Calculated properties

r2SCAN meta-GGA predicts that Ca<sub>2</sub>HgGe [Fm-3m] has a ρ of 5.82 g/cm³, a formation energy with respect to competing phases of 9 meV atom⁻¹ and a cohesive energy of 2.80 eV per atom.
r2SCAN meta-GGA predicts that Ti<sub>2</sub>HgCBi<sub>2</sub> [P6<sub>3</sub>/mmc] has a ρ of 9.36 g/cm³, a formation energy with respect to competing phases of 10 meV atom⁻¹, a cohesive energy of 4.11 eV per atom and a density of states at the Fermi level of 0.37 per eV per atom.
DFT (PBE) predicts that Ti2S [P4/nmm] has a ρ of 4.40 g/cm³, a formation energy with respect to competing phases of 190 meV atom⁻¹, a cohesive energy of 5.45 eV per atom and a density of states at the Fermi level of 0.68 per eV per atom. In the lab, Ti2S (Pnnm) shows a density of 4.6 g/cm³.
r2SCAN+rVV10 predicts that CaMnF<sub>5</sub> [C2/c] has a ρ of 3.16 g/cm³, a formation energy with respect to competing phases of 11 meV atom⁻¹ and a cohesive energy of 4.91 eV per atom.
r2SCAN meta-GGA predicts that RbAu<sub>3</sub>Sn<sub>2</sub> [C2/c] has a ρ of 8.80 g/cm³, a cohesive energy of 3.16 eV per atom and a density of states at the Fermi level of 0.19 per eV per atom.
r2SCAN+rVV10 predicts that Be<sub>2</sub>BC [R-3m] has a ρ of 2.54 g/cm³, a cohesive energy of 5.48 eV per atom and a density of states at the Fermi level of 0.022 per eV per atom.
r2SCAN meta-GGA gives YH3 [P63cm] a ρ of 3.99 g/cm³, a formation energy with respect to competing phases of -73 meV atom⁻¹ and a cohesive energy of 3.50 eV per atom. In the lab, YH3 (hexagonal, P-3c1) shows a density of 3.946 g/cm³.
r2SCAN meta-GGA predicts that Li2NiFeO4 [P-1] has a ρ of 4.59 g/cm³ and a cohesive energy of 4.69 eV per atom.
r2SCAN+rVV10 gives Fe<sub>3</sub>WN<sub>4</sub> [Pmn2<sub>1</sub>] a ρ of 7.38 g/cm³ and a cohesive energy of 5.52 eV per atom.
r2SCAN meta-GGA gives LiNiF<sub>3</sub> [R3c] a ρ of 4.08 g/cm³, a formation energy with respect to competing phases of 8 meV atom⁻¹ and a cohesive energy of 4.39 eV per atom.
rev-vdW-DF2 predicts that Ta<sub>3</sub>I<sub>7</sub> [Cmce] has a ρ of 6.89 g/cm³ and a formation energy with respect to competing phases of -47 meV atom⁻¹. Measurements on Ta3I7 (Cmce) find a density of 6.85 g/cm³.
r2SCAN+rVV10 predicts that Sr4Cu5O10 [P-1] has a ρ of 5.30 g/cm³, a formation energy with respect to competing phases of 23 meV atom⁻¹ and a cohesive energy of 4.79 eV per atom.
r2SCAN+rVV10 predicts that PdTiF8 [C2] has a ρ of 4.21 g/cm³, a formation energy with respect to competing phases of 6 meV atom⁻¹ and a cohesive energy of 4.16 eV per atom.
r2SCAN+rVV10 predicts that PaU<sub>3</sub>Sb<sub>5</sub> [P6<sub>3</sub>/mcm] has a ρ of 10.58 g/cm³, a formation energy with respect to competing phases of 0 meV atom⁻¹, a cohesive energy of 4.96 eV per atom and a density of states at the Fermi level of 0.56 per eV per atom.
r2SCAN meta-GGA gives Ti3O2F5 [Immm] a ρ of 3.91 g/cm³, a formation energy with respect to competing phases of 42 meV atom⁻¹, a cohesive energy of 5.86 eV per atom and a density of states at the Fermi level of 0.34 per eV per atom.
r2SCAN meta-GGA predicts that K<sub>3</sub>Cu<sub>2</sub>O<sub>4</sub> [Cmcm] has a ρ of 3.49 g/cm³, a formation energy with respect to competing phases of 10 meV atom⁻¹ and a cohesive energy of 3.62 eV per atom.